DFT results

r²SCAN gives ZrPH in No. 129 a bulk modulus of 122 GPa. r²SCAN predicts that Sr5Ru3H16 in No. 160 has a modulus of rigidity of 33 GPa and an E of 82 GPa. optB86b-vdW gives La4Ir2Se in No. 166 a magnetization M of 0.00 μB per atom. r²SCAN gives Mn4AlB5 in Cmcm an enthalpy of formation of -0.38 eV/atom. r²SCAN gives Mo19Si5B16 in No. 115 a cell volume per atom of 10.9 Å^3/atom. r²SCAN gives Sc2Hf2N3F2 in No. 166 a bulk modulus of 91 GPa. r²SCAN predicts that SrLaY4O8 in Pmn21 has a modulus of rigidity of 67 GPa and an E of 169 GPa. r²SCAN gives LiLu2CuSe4 in No. 26 a theoretical density of 6.67 g cm⁻³ and an E_coh of 4.63 eV/atom.